MnRuP (P-62m); PBE; formation energy: -0.48 eV per atom
Be1 Ge1 Li2 O4 (Pmn2<sub>1</sub>, no. 31); r²SCAN; formation energy: -2.35 eV per atom
As1 Ga1 Ni2 (Pmn2<sub>1</sub>, no. 31), no spin; r²SCAN; formation energy: -0.33 eV per atom
AgCdAl8 (R3m); r²SCAN; formation energy: 0.02 eV per atom
AlUO3 (Pm-3m); r²SCAN+U; formation energy: -3.37 eV per atom
In3 Mg2 Te5 (Immm, no. 71); r²SCAN+rVV10; formation energy: -0.61 eV per atom
I1 Sb3 Zn2 (C2/c, no. 15); HSE06; formation energy: -0.24 eV per atom
As1 Cu1 Te2 (P3m1, no. 156); HSE06; formation energy: -0.02 eV per atom
K1 O1 Tl1 (R3m, no. 160); r²SCAN+rVV10; formation energy: -1.09 eV per atom
Mg2 Pt2 Sn1 (P-3m1, no. 164); r²SCAN; formation energy: -0.70 eV per atom
Ti2Pd2Al (I4/mmm); r²SCAN+rVV10; formation energy: -0.64 eV per atom
Hg1 O8 V2 Zr1 (I-4, no. 82); r²SCAN; formation energy: -2.45 eV per atom